DFT results

Task: estimate the r2SCAN result for orthorhombic ordered Ge₀.₅Si₀.₅O₂ in Cmmm.
Answer: volume 8.5 A^3/atom